Computed values

Cs2IrI2Br4 [I4/mmm] by r2SCAN+rVV10 => mean Bader basin volume (Cs) 36.5 Å³, mean Bader basin volume (Ir) 16.7 Å³, mean Bader basin volume (I) 42.1 Å³, mean Bader basin volume (Br) 34.5 Å³
C₂₂H₃₂F₁₂N₈P₂Pd [P1̄, No. 2] by r2SCAN+rVV10 => mean Bader basin volume (N) 11.0 Å³, mean Bader basin volume (H) 6.1 Å³, mean Bader basin volume (Pd) 19.8 Å³, mean Bader basin volume (C) 9.3 Å³, mean Bader basin volume (P) 2.1 Å³, mean Bader basin volume (F) 14.6 Å³
Sr4AuO6 [R-3c] by DFT-r2SCAN => mean Bader basin volume (Sr) 16.6 Å³, mean Bader basin volume (Au) 13.3 Å³, mean Bader basin volume (O) 14.7 Å³
Sr₂Ir₄GaSn₃ [P4̄m2, No. 115] by DFT-r2SCAN => mean Bader basin volume (Sr) 18.2 Å³, mean Bader basin volume (Ir) 26.0 Å³, mean Bader basin volume (Ga) 15.5 Å³, mean Bader basin volume (Sn) 19.7 Å³
Li2VTeO6 [Pnn2] by DFT-r2SCAN => mean Bader basin volume (Li) 3.0 Å³, mean Bader basin volume (V) 6.9 Å³, mean Bader basin volume (Te) 8.6 Å³, mean Bader basin volume (O) 13.4 Å³
K₄LiPu₃O₈ [C2/m, No. 12] by r2SCAN+U => mean Bader basin volume (K) 18.9 Å³, mean Bader basin volume (Li) 4.1 Å³, mean Bader basin volume (Pu) 17.2 Å³, mean Bader basin volume (O) 16.4 Å³
Ga2UBr6 [P21/c] by r2SCAN+U => mean Bader basin volume (Ga) 25.7 Å³, mean Bader basin volume (U) 20.1 Å³, mean Bader basin volume (Br) 39.9 Å³
YPtCuGa₂ [P4/nmm, No. 129] by DFT-r2SCAN => mean Bader basin volume (Y) 15.7 Å³, mean Bader basin volume (Pt) 25.9 Å³, mean Bader basin volume (Cu) 16.3 Å³, mean Bader basin volume (Ga) 15.5 Å³
Pd(BF₄)F [P4/n, No. 85] by DFT-r2SCAN => mean Bader basin volume (Pd) 15.0 Å³, mean Bader basin volume (B) 1.0 Å³, mean Bader basin volume (F) 14.3 Å³
Hf₂Cu₃Ga [Fmmm, No. 69] by DFT-r2SCAN => mean Bader basin volume (Hf) 14.4 Å³, mean Bader basin volume (Cu) 15.6 Å³, mean Bader basin volume (Ga) 17.3 Å³
C₁₃H₈Cl₂O [C2/c, No. 15] by r2SCAN+rVV10 => mean Bader basin volume (C) 10.4 Å³, mean Bader basin volume (H) 5.8 Å³, mean Bader basin volume (O) 17.4 Å³, mean Bader basin volume (Cl) 30.3 Å³
HfTi₂Ta [P4/mmm, No. 123] by DFT-r2SCAN => mean Bader basin volume (Hf) 23.0 Å³, mean Bader basin volume (Ti) 13.8 Å³, mean Bader basin volume (Ta) 25.3 Å³
Y₂ZrAl [Imm2, No. 44] by DFT-r2SCAN => mean Bader basin volume (Y) 19.8 Å³, mean Bader basin volume (Zr) 31.1 Å³, mean Bader basin volume (Al) 32.7 Å³
BaMg₁₁Zn [C2/m, No. 12] by DFT-r2SCAN => mean Bader basin volume (Ba) 30.9 Å³, mean Bader basin volume (Mg) 18.6 Å³, mean Bader basin volume (Zn) 54.7 Å³
Y₂GaGe [P2₁/m, No. 11] by DFT-r2SCAN => mean Bader basin volume (Y) 17.5 Å³, mean Bader basin volume (Ga) 27.9 Å³, mean Bader basin volume (Ge) 29.9 Å³
La₂OSe₂ [Ibam, No. 72] by DFT-r2SCAN => mean Bader basin volume (La) 20.9 Å³, mean Bader basin volume (O) 12.6 Å³, mean Bader basin volume (Se) 34.0 Å³